With r2SCAN ΔSCF on HSE06 geometries, we obtain for a Si atom (bonded to 1 O at 1.68 Å and 3 Si at 2.33 to 2.58 Å; 1.4 Å from the defect's centre; 0.7 Å into the Si from the interface) at an O vacancy (charge 0; 0.3 Å into the Si from the interface) in a stack of SiO$_{2}$ layer on the (001) surface of silicon (remark: atoms' shifts narrowly missed their lab check; one small model of the interface; the frozen core made Si's shifts 12% too large in test molecules) a ΔE$_{B}$(Si 2p) referenced to the mean E$_{B}$ inside the Si without the defect of 1.15 eV.
Calculations on a Si atom (bonded to 3 O at 1.60 to 1.63 Å and 1 C at 1.86 Å; 1.2 Å into the amorphous SiO2 from the interface at the C face (000-1) of 4H-SiC) in a stack of model 2 of SiO$_{2}$ on polar 4H-SiC surfaces with PBEsol ΔSCF on HSE06 geometries (remark: atoms' shifts narrowly missed their lab check; one small model of the interface; the frozen core made Si's shifts 12% too large in test molecules; includes this model's interface dipole) yield a Si 2p binding energy shift relative to the average inside the 4H-SiC of 1.74 eV, a Si 2p BE shift excluding final-state screening, referenced to the mean line in the interior of the 4H-SiC of 0.82 eV and a core-hole screening contribution to the Si 2p shift with respect to the average line in the interior of the 4H-SiC of 0.92 eV.